Computed values

compound  space group  system  method  remark  result
SiO$_{2}$/Si(110) structure after nitridation  -  Si atom (bonded to 3 O at 1.61 to 1.64 Å and 1 Si at 2.39 Å; 1.5 Å into the amorphous SiO2 from the interface) in a stack  HSE06 ΔSCF  atoms' shifts narrowly missed their lab check; one small model of the interface; the frozen core made Si's shifts 12% too large in test molecules; includes this model's interface dipole  ΔBE(Si 2p) vs. the mean in the Si interior 2.56 eV
Bi2Te3-type In2Te3  R-3m  r2SCAN structure  LAK + Boltzmann transport with a constant relaxation time  the same calculation in r2SCAN missed its lab check on Hall coefficients for a constant mean free path; without dispersion, so weakly bound layers or chains may lie too far apart; so anisotropic that a polycrystal's value can lie far from the mean  weak-field ordinary Hall coefficient at 295 K with the magnetic field along the a axis -74.1 ×10⁻¹⁰ m³/C; normal Hall coefficient at 295 K in a weak magnetic field parallel to c (negative for n-type conduction) -88.4 ×10⁻¹⁰ m³/C; ordinary R$_{H}$ at 295 K (low-field limit, directional average, negative if electron-like) -78.9 ×10⁻¹⁰ m³/C
the Si vacancy on Si-terminated FeB-type TiSi(110)  -  top atoms shifted to the lowest form found in the cut's own cell  DFT (PBEsol)  the same calculation in r2SCAN missed its lab check on pure metals' adatoms; uses lower magnetic states in which it wasn't relaxed; this form of the face wouldn't be stable in equilibrium  activation energy for migration along [001] 1.24 eV; Q$_{∥}$ (E$_{f}$ + E$_{m}$) for diffusion parallel to [001], stoichiometric crystal at 300 °C 1.42 eV; energy barrier to migration at right angles to [001] 2.22 eV; Arrhenius activation energy for diffusion (formation + migration) at right angles to [001], stoichiometric material at 300 °C 2.40 eV
otherwise H-saturated Si(001)(2×1)  -  reaction GaCl3(g) → GaCl2* + Cl* (dissociative adsorption) at neighbouring atoms of two dimers in one row (bare Si and bare Si), 2.36 nm² cell  r²SCAN+rVV10  -  ΔE$_{ZPE}$ of the product state, referenced to the separated reactants 0.04 eV
C  Fd-3m  interstitial Si, charge -1, 1 unpaired electron, no free-carrier scattering, 1e20 defects/cm³  HSE06 (partly with r²SCAN force constants) + T-matrix and Boltzmann transport  the same calculation in r2SCAN missed its lab check on dopants that give free carriers; leaves out scattering by the defect's spin or reorientation; from a small supercell, whose images affect the defect strongly  ⟨τ$_{ph}$-def⁻¹⟩ at 4 THz 1.1 ns⁻¹; ⟨τ$_{ph}$-def⁻¹⟩ at 6 THz 13 ns⁻¹; ⟨τ$_{ph}$-def⁻¹⟩ at 8 THz 220 ns⁻¹; ⟨τ$_{ph}$-def⁻¹⟩ at 12 THz 180 ns⁻¹; ⟨τ$_{ph}$-def⁻¹⟩ at 16 THz 220 ns⁻¹; ⟨τ$_{ph}$-def⁻¹⟩ at 24 THz 140 ns⁻¹
dissociative electron attachment to gas-phase PFBr$_{2}$ yielding Br⁻ and PFBr  -  -  PBE0-D3(BJ)//ωB97X-D3(BJ)  not checked against measurements  thermodynamic threshold energy at 0 K -0.49 eV
PhEt adsorbed on bare Cu(111)  -  coverage 0.67 per nm², intact  r²SCAN+rVV10  -  Bader charge on the adsorbate (net, positive for electron loss) 0.02 e; adsorption-induced work function change -0.72 eV
m-ZrO$_{2}$  -  silicon-hydrogen pair (Si$_\text{Zr}$–H$_\text{i}$), charge -1, C1 symmetry, local vibrational mode: the 3rd highest of 6  DFT (r2SCAN)  its lab check passed, but had no case like this  harmonic frequency shift on replacing the defect's hydrogen with deuterium -12.7 cm^-1; H/D wavenumber ratio in the harmonic approximation on deuteration of the defect 1.014; ²⁸Si→³⁰Si isotope shift of the harmonic frequency for the defect's Si atom -2.9 cm^-1; ¹⁶O → ¹⁸O isotope shift of the harmonic frequency for an O atom 1.64 Å from the defect Si atom -20.6 cm^-1
one W atom on free-standing monolayer 1H-WS2 with a vacancy of one W and three of its S neighbours (cut from the upper face)  -  where it lands from below  r²SCAN+rVV10  this method missed its lab check  out-of-plane position relative to the sheet centre plane -0.15 Å
surface reaction Al(CH$_{3}$)$_{2}$ClF* + TaF$_{4}$* ⟶ Ta(CH$_{3}$)F$_{4}$* + Al(CH$_{3}$)ClF* on the Al-terminated Al$_{3}$Ta(110) slab  -  -  optB88-vdW//rev-vdW-DF2  the same calculation in rev-vdW-DF2 missed its lab check; the saddle is only one stage's, and another may be higher; the barrier may be too low, as DFT didn't follow the whole path; DFT didn't follow the whole path  ΔE‡ from the separately adsorbed reactants 1.11 eV
SiCl$_{3}$CH$_{3}$(ads) → CH$_{3}$(ads) + SiCl$_{3}$(ads) on δ-Ni$_{2}$Si(100) with Ni termination, axes b < a < c  -  -  optB88-vdW//rev-vdW-DF2  the same calculation in rev-vdW-DF2 missed its lab check  activation energy from the adsorbed reactant 0.86 eV; apparent activation energy relative to the gas-phase reactant -0.23 eV
Co(0001) with adsorbed (CH$_{3}$)$_{3}$CNH$_{2}$  -  -  detailed balance with unit sticking on optB88-vdW//rev-vdW-DF2  the same calculation in rev-vdW-DF2 missed its lab check on binding energies  log₁₀ of the desorption rate coefficient in s⁻¹ at 200 °C 5.0; log₁₀ of the desorption rate coefficient in s⁻¹ at 300 °C 7.1; log₁₀ of the desorption rate coefficient in s⁻¹ at 400 °C 8.5
surface reaction MoCl$_{5}$_ads → MoCl$_{4}$_ads + Cl_ads on Mo(110) with 10.7 × 10¹⁴ cm⁻² of preadsorbed O  -  1.12 nm² cell  rev-vdW-DF2  this method missed its lab check on clean surfaces' barriers; the layer rearranges into a higher form than its reference, and a lower one may exist; it may split as it lands; the layer has a lower arrangement that the search missed; further bonds break past the saddle  activation energy from the adsorbed reactant 0.63 eV
a-InGaZnO$_{4}$ model prepared by cooling at 270 K/ps  -  In atom (with a share of the trapped electrons; neighbours O at 2.07, 2.19, 2.19, 2.23 and 2.41 Å; nearest metal In at 2.84 Å; 3.82 Å from the defect) at an O vacancy holding one H (charge -1; as H on metal; the missing O was bonded to 2 In and 1 Zn; nearest metals In at 1.9 Å, In at 2.0 Å, In at 2.6 Å, Ga at 3.2 Å and Ga at 3.3 Å)  DFT (r2SCAN)  such values missed their lab check, which had only other elements; a learned potential made the glass; metals trap two of the electrons, and in HSE06 such forms are almost never as stable as charge +1; includes a lasting rearrangement of the glass  C_Q(¹¹⁵In) -127 MHz; asymmetry parameter of the nuclear quadrupole interaction 0.37
Mo$_{2}$N  I4$_{1}$/amd  suspended 0.59 nm diameter [001]-oriented nanowire, 18 atoms per repeat, as Mo12N6, 300 K, current along the wire  DFT (r2SCAN)  not checked against measurements  Sharvin conductance at a Fermi-level offset of -0.2 eV 1.99 G₀; Sharvin conductance at a Fermi-level offset of -0.1 eV 0.720 G₀; Sharvin conductance at a Fermi-level offset of +0.1 eV 0.527 G₀; Sharvin conductance at a Fermi-level offset of +0.2 eV 2.25 G₀
gas-phase ion-pair formation e⁻ + W(OMe)2 → W(OMe)⁺ + OCH3⁻ + e⁻  -  -  CCSD(T)//ωB97X-D3(BJ)  not checked against measurements; a ground state's spin is unsure  thermodynamic threshold energy at 0 K 10.76 eV
non-crystalline In–Ga–Zn oxide with [In]:[Ga]:[Zn] = 1:1:2  -  O atom (bonded to 2 In and 2 Zn; 3.64 Å from the defect) at an O vacancy (charge 0; the missing O was bonded to 1 In and 3 Zn; nearest metals In at 1.6 Å, Zn at 1.8 Å, Zn at 2.3 Å, Zn at 2.4 Å and Ga at 3.6 Å)  DFT (r2SCAN)  not checked against measurements; a learned potential made the glass; with the core hole its sign may differ  initial-state contribution to the O 1s binding energy shift from the average over O atoms in the defect-free film 0.58 eV; ΔE$_{B}$(O 1s, initial state) with respect to the same site in the defect-free cell 0.07 eV
amorphous Al$_{2}$O$_{3}$ with 7.2×10¹⁴ OH/cm²  -  reaction OH* + phenol → OPh* + H2O, 1.11 nm² cell  HSE06-D3(BJ)//r²SCAN+rVV10  r2SCAN+rVV10 missed its lab check on barriers; one patch of a glass that a learned potential made; the slab has a lower form  E$_{TS}$ relative to the separated reactants -0.45 eV
vacancy-compensated Gd-doped Pca2₁ Hf$_{0.5}$Zr$_{0.5}$O$_{2}$, Gd on 6.25% of cation sites and vacancies on 1.56% of O sites  -  (111) film at -1% biaxial strain, one quasi-random Hf15Zr15Gd2O63 cell, uniform polarization reversal with oxygen crossing the cation planes, through Pbcm  DFT-LDA  not checked against measurements  transition-state energy for polarization switching, relative to the initial polar state 137.8 meV per formula unit; energy difference between the reversed and initial states at fixed dopant positions 6.4 meV per formula unit; P$_{sp}$ (half the switching charge along c) 65.3 μC/cm2
[MoO$_{2}$F$_{2}$(OH)$_{2}$]3− in water  -  octahedral, doublet  B3LYP-D4/C-PCM with 12 explicit outer waters  -  mean Mo–F bond distance 2.101 Å; average Mo–O distance to the oxo ligands 1.787 Å; average Mo–OH bond length 2.092 Å; number of hydrogen bonds donated to outer-sphere water molecules 1; number of H-bonds accepted by the solute from the outer waters 11
amorphous In-Ga-Zn oxide (In:Ga:Zn = 3:1:1)  -  O atom (bonded to 3 In and 1 Ga; 2.81 Å from the defect) at an O vacancy (charge 0; the missing O was bonded to 3 In and 1 Ga; nearest metals In at 1.7 Å, Ga at 1.7 Å, In at 2.6 Å, In at 2.8 Å and In at 3.5 Å)  LAK on r²SCAN geometries  such values missed their lab check; a learned potential made the glass  C_Q (e²qQ/h) of ¹⁷O -2.61 MHz
H transfer from adsorbed NH$_{3}$ to the Mo/Si-terminated tetragonal MoSi$_{2}$(110) surface to give NH$_{2}$* and H*  -  -  rev-vdW-DF2  not checked against measurements  reaction energy at infinite separation of the adsorbed species 0.08 eV
otherwise H-saturated Si(001)(2×1)  -  reaction Ge2H6(g) → Ge2H5* + H* (dissociative adsorption; Ge2H5 goes to the Ge atom and H to the Si atom) at the two atoms of one dimer (bare Si and bare Ge), 2.36 nm² cell  rev-vdW-DF2//r²SCAN+rVV10  r2SCAN+rVV10 missed its lab check on barriers  activation energy with respect to the adsorbed reactant 0.32 eV; E$_{TS}$ relative to separated reactants -0.19 eV; activation energy for the back reaction 1.97 eV; E$_{a}$,overall (largest energy increase from any state to a later one) 0.32 eV
P21/c Hf$_{0.5}$Zr$_{0.5}$O$_{2}$ with 6.25% of the cations replaced by Y and 6.25% by Ta  -  stress-free, one quasi-random Hf14Zr14Y2Ta2O64 cell  DFT (PBEsol)  not checked against measurements  pseudocubic short-axis length 5.122 Å; pseudocubic lattice parameter b$_{pc}$, with a$_{pc}$ ≤ b$_{pc}$ ≤ c$_{pc}$ 5.200 Å; pseudocubic long-axis length 5.289 Å